Computed values

When monoclinic Mo2FeS4 [C2/c, #15] is calculated with DFT-r2SCAN, the spontaneous polarization is 0.0 μC/cm².
When InGa3O6 [Cm] is calculated with DFT-r2SCAN, the spontaneous polarization is 46.6 μC/cm², the ferroelectric switching barrier (upper bound) is 21.8 meV per atom, the upper bound on the polar well depth is -10.1 meV per atom, the upper bound on the ideal switching field is 15.6 MV/cm and the energy of the nonpolar reference structure relative to the polar phase is -10.1 meV per atom.
When orthorhombic InAgS2 is calculated with DFT-r2SCAN, the spontaneous polarization is 54.4 μC/cm², the ferroelectric switching barrier (upper bound) is 102 meV per atom, the upper bound on the polar well depth is 102 meV per atom, the upper bound on the ideal switching field is 29.8 MV/cm and the energy of the nonpolar reference structure relative to the polar phase is 102 meV per atom.
When hexagonal LaF3 [P63cm, #185] is calculated with DFT-r2SCAN, the spontaneous polarization is 0.6 μC/cm², the ferroelectric switching barrier (upper bound) is 0.3 meV per atom, the upper bound on the polar well depth is -0.3 meV per atom and the energy of the nonpolar reference structure relative to the polar phase is -0.3 meV per atom.
When monoclinic Ag3SiF7 [Cm, #8] is calculated with DFT-r2SCAN, the spontaneous polarization is 19.6 μC/cm², the ferroelectric switching barrier (upper bound) is 19.2 meV per atom, the upper bound on the polar well depth is 18.2 meV per atom, the upper bound on the ideal switching field is 46.2 MV/cm and the energy of the nonpolar reference structure relative to the polar phase is 18.2 meV per atom.
When tetragonal WOBr4 [I4, #79] is calculated with r²SCAN+rVV10, the spontaneous polarization is 20.1 μC/cm², the ferroelectric switching barrier (upper bound) is 6.2 meV per atom, the upper bound on the polar well depth is 6.2 meV per atom, the upper bound on the ideal switching field is 3.0 MV/cm and the energy of the nonpolar reference structure relative to the polar phase is 6.2 meV per atom.
We ran DFT-r2SCAN on monoclinic Ti2SrO5 [C2, #5] and found that its spontaneous polarization is 11.6 μC/cm², its ferroelectric switching barrier (upper bound) is 1.0 meV per atom, its upper bound on the polar well depth is 1.0 meV per atom, its upper bound on the ideal switching field is 1.8 MV/cm and its energy of the nonpolar reference structure relative to the polar phase is 1.0 meV per atom.
We ran DFT-r2SCAN on YbLaO3 perovskite and found that its spontaneous polarization is 0.0 μC/cm².
When orthorhombic Al4SrS7 [Pmn21, #31] is calculated with DFT-r2SCAN, the spontaneous polarization is 39.8 μC/cm², the ferroelectric switching barrier (upper bound) is 66.9 meV per atom, the upper bound on the polar well depth is 66.9 meV per atom, the upper bound on the ideal switching field is 38.3 MV/cm and the energy of the nonpolar reference structure relative to the polar phase is 66.9 meV per atom.
We ran r²SCAN+rVV10 on beta-ZrI2 and found that its spontaneous polarization is 0.0 μC/cm², its ferroelectric switching barrier (upper bound) is 1.1 meV per atom, its upper bound on the polar well depth is 1.1 meV per atom and its energy of the nonpolar reference structure relative to the polar phase is 1.1 meV per atom.
We ran r²SCAN+rVV10 on KGdGeS4 [P21] and found that its spontaneous polarization is 10.8 μC/cm², its ferroelectric switching barrier (upper bound) is 9.7 meV per atom, its upper bound on the polar well depth is 9.7 meV per atom, its upper bound on the ideal switching field is 8.9 MV/cm and its energy of the nonpolar reference structure relative to the polar phase is 9.7 meV per atom.
When monoclinic Al2Cu2Ba3F16 [P21, #4] is calculated with DFT-r2SCAN, the spontaneous polarization is 10.7 μC/cm², the ferroelectric switching barrier (upper bound) is 28.3 meV per atom, the upper bound on the polar well depth is 28.3 meV per atom, the upper bound on the ideal switching field is 48.8 MV/cm and the energy of the nonpolar reference structure relative to the polar phase is 28.3 meV per atom.
When orthorhombic KGeON [Pca21, #29] is calculated with DFT-r2SCAN, the spontaneous polarization is 34.5 μC/cm², the ferroelectric switching barrier (upper bound) is 158 meV per atom, the upper bound on the polar well depth is 158 meV per atom, the upper bound on the ideal switching field is 99.4 MV/cm and the energy of the nonpolar reference structure relative to the polar phase is 158 meV per atom.
When wurtzite GaN [P63mc, #186] is calculated with DFT-r2SCAN, the spontaneous polarization is 134 μC/cm², the ferroelectric switching barrier (upper bound) is 249 meV per atom, the upper bound on the polar well depth is 249 meV per atom, the upper bound on the ideal switching field is 42.9 MV/cm and the energy of the nonpolar reference structure relative to the polar phase is 249 meV per atom.
When AuAsTe2 [P2] is calculated with r²SCAN+rVV10, the spontaneous polarization is 2.4 μC/cm², the ferroelectric switching barrier (upper bound) is 1.2 meV per atom, the upper bound on the polar well depth is 1.2 meV per atom, the upper bound on the ideal switching field is 4.2 MV/cm and the energy of the nonpolar reference structure relative to the polar phase is 1.2 meV per atom.
We ran DFT-r2SCAN on monoclinic In2CaSi2O8 [P21/c, #14] and found that its spontaneous polarization is 0.0 μC/cm².
When Bi2MnInO6 [P1] is calculated with r²SCAN+U, the spontaneous polarization is 96.3 μC/cm² and the ferroelectric switching barrier (upper bound) is 133 meV per atom.
When ZnO [R3m] is calculated with DFT-r2SCAN, the spontaneous polarization is 87.2 μC/cm², the ferroelectric switching barrier (upper bound) is 179 meV per atom, the upper bound on the polar well depth is 54.5 meV per atom, the upper bound on the ideal switching field is 131 MV/cm and the energy of the nonpolar reference structure relative to the polar phase is 54.5 meV per atom.
When orthorhombic TiAl2O5 [Cmc21, #36] is calculated with DFT-r2SCAN, the spontaneous polarization is 42.2 μC/cm², the ferroelectric switching barrier (upper bound) is 83.7 meV per atom, the upper bound on the polar well depth is 83.7 meV per atom, the upper bound on the ideal switching field is 50.4 MV/cm and the energy of the nonpolar reference structure relative to the polar phase is 83.7 meV per atom.
We ran r²SCAN+rVV10 on SnSbBS4 [P21] and found that its spontaneous polarization is 19.1 μC/cm², its ferroelectric switching barrier (upper bound) is 12.4 meV per atom, its upper bound on the polar well depth is 12.4 meV per atom, its upper bound on the ideal switching field is 7.0 MV/cm and its energy of the nonpolar reference structure relative to the polar phase is 12.4 meV per atom.
We ran DFT-r2SCAN on orthorhombic Al4CaS7 [Pmn21, #31] and found that its spontaneous polarization is 33.3 μC/cm², its ferroelectric switching barrier (upper bound) is 76.1 meV per atom, its upper bound on the polar well depth is 69.0 meV per atom, its upper bound on the ideal switching field is 62.5 MV/cm and its energy of the nonpolar reference structure relative to the polar phase is 69.0 meV per atom.
When orthorhombic AlScBa2S5 [Cmc21, #36] is calculated with r²SCAN+rVV10, the spontaneous polarization is 31.3 μC/cm², the ferroelectric switching barrier (upper bound) is 178 meV per atom, the upper bound on the polar well depth is 170 meV per atom, the upper bound on the ideal switching field is 91.0 MV/cm and the energy of the nonpolar reference structure relative to the polar phase is 170 meV per atom.
We ran DFT-r2SCAN on orthorhombic CrZn2MgN4 [Pmn21, #31] and found that its spontaneous polarization is 136 μC/cm², its ferroelectric switching barrier (upper bound) is 242 meV per atom, its upper bound on the polar well depth is 242 meV per atom, its upper bound on the ideal switching field is 42.6 MV/cm and its energy of the nonpolar reference structure relative to the polar phase is 242 meV per atom.
When rhombohedral Fe2BiYO6 [R3, #146] is calculated with r²SCAN+U, the spontaneous polarization is 77.9 μC/cm², the ferroelectric switching barrier (upper bound) is 35.8 meV per atom, the upper bound on the polar well depth is 35.8 meV per atom, the upper bound on the ideal switching field is 9.5 MV/cm and the energy of the nonpolar reference structure relative to the polar phase is 35.8 meV per atom.
When orthorhombic InSmBa2Se5 [Cmc21, #36] is calculated with r²SCAN+rVV10 (remark: 4f levels left out), the spontaneous polarization is 27.2 μC/cm², the ferroelectric switching barrier (upper bound) is 148 meV per atom, the upper bound on the polar well depth is 148 meV per atom, the upper bound on the ideal switching field is 68.4 MV/cm and the energy of the nonpolar reference structure relative to the polar phase is 148 meV per atom.
When SnO [Pca21] is calculated with r²SCAN+rVV10, the spontaneous polarization is 69.7 μC/cm², the ferroelectric switching barrier (upper bound) is 31.1 meV per atom, the upper bound on the polar well depth is -20.2 meV per atom, the upper bound on the ideal switching field is 9.0 MV/cm and the energy of the nonpolar reference structure relative to the polar phase is 31.1 meV per atom.
We ran DFT-r2SCAN on orthorhombic BeZnS2 [Pmc21, #26] and found that its spontaneous polarization is 71.1 μC/cm², its ferroelectric switching barrier (upper bound) is 211 meV per atom, its upper bound on the polar well depth is 211 meV per atom, its upper bound on the ideal switching field is 41.8 MV/cm and its energy of the nonpolar reference structure relative to the polar phase is 211 meV per atom.
We ran r²SCAN+rVV10 on orthorhombic ordered Mg0.5Zn0.5Se [Pna21, #33] and found that its spontaneous polarization is 54.4 μC/cm², its ferroelectric switching barrier (upper bound) is 121 meV per atom, its upper bound on the polar well depth is 121 meV per atom, its upper bound on the ideal switching field is 29.7 MV/cm and its energy of the nonpolar reference structure relative to the polar phase is 121 meV per atom.
When monoclinic BaCO3 is calculated with DFT-r2SCAN, the spontaneous polarization is 0.0 μC/cm².
When NbNaO3 (phase Q) is calculated with DFT-r2SCAN, the spontaneous polarization is 47.5 μC/cm², the ferroelectric switching barrier (upper bound) is 5.5 meV per atom, the upper bound on the polar well depth is 5.5 meV per atom, the upper bound on the ideal switching field is 2.4 MV/cm and the energy of the nonpolar reference structure relative to the polar phase is 5.5 meV per atom. Experiment gives NbNaO3 (phase not stated) a spontaneous polarisation of 12 μC/cm² (73 K).
When rhombohedral CrAgSe2 [R3m, #160] is calculated with DFT-r2SCAN, the spontaneous polarization is 13.3 μC/cm², the ferroelectric switching barrier (upper bound) is 65.0 meV per atom, the upper bound on the polar well depth is 11.2 meV per atom, the upper bound on the ideal switching field is 106 MV/cm and the energy of the nonpolar reference structure relative to the polar phase is 11.2 meV per atom.
When Mg2MnWO6 [R3] is calculated with r²SCAN+U, the spontaneous polarization is 84.0 μC/cm², the ferroelectric switching barrier (upper bound) is 82.1 meV per atom, the upper bound on the polar well depth is 48.9 meV per atom, the upper bound on the ideal switching field is 57.0 MV/cm and the energy of the nonpolar reference structure relative to the polar phase is 48.9 meV per atom.